(001)-oriented Gd2S3-type Y2O3 surface, film thickness 6.4 Å by DFT (PBEsol) => ionization potential 7.3 eV
(100)-oriented BaH2TeO2F4 surface (space group Pmn21), film thickness 4.1 Å by rMS-RPBEl => ionization potential 6.6 eV
(100)-oriented ordered CdS0.2Se0.8 surface (space group I-4), film thickness 19.1 Å by DFT (PBEsol) => ionization potential 5.6 eV
half-Heusler TiRhSb (space group F-43m), (110) surface, 6.4 Å film by HSE06 hybrid DFT => ionization potential 4.4 eV
(100)-oriented MgZn2Se3 surface (space group I-4m2), film thickness 6.1 Å by r2SCAN+D3(BJ) => ionization potential 5.9 eV
(110)-oriented PdTl2F6 surface (space group Fm-3m), film thickness 9.0 Å by r2SCAN meta-GGA => ionization potential 7.7 eV
SrO4Cl2, neutral missing O atom (VO) in a sheet, periodic cell with 28 atoms by HSE06 hybrid DFT (remark: doubtful) => ionization potential 6.0 eV
GaSF (space group Pnnm), two-dimensional (2D) nanosheet, 1-layer slab by rVV10 => ionization potential 8.5 eV
Na3LiWO5 (space group P-1), (110) surface, 8.7 Å film by r2SCAN+D3(BJ) => ionization potential 5.2 eV
(11-20)-oriented Ca2AsI surface (space group R-3m), film thickness 8.7 Å by r2SCAN meta-GGA => ionization potential 4.0 eV
(101)-oriented MnFe2F8 surface (space group I-42m), film thickness 8.7 Å by HSE06 hybrid DFT (remark: not the ground state) => ionization potential 9.1 eV
CuPdBiSe3 (space group P212121), (010) surface, 11.9 Å film by HISS => ionization potential 5.9 eV
(010)-oriented ordered In0.25Al0.75Sb surface (space group Cm), film thickness 4.4 Å by DFT-LDA => ionization potential 5.1 eV
(100)-oriented HgP2 surface (space group Pna21), film thickness 19.6 Å by HISS => ionization potential 5.3 eV
PdAg2F5 (space group C2/c), (110) surface, 9.6 Å film by HSE06 hybrid DFT => ionization potential 6.2 eV
(110)-oriented Co2Ge3O8 surface (space group C2/m), film thickness 14.7 Å by HSE06 hybrid DFT => ionization potential 7.6 eV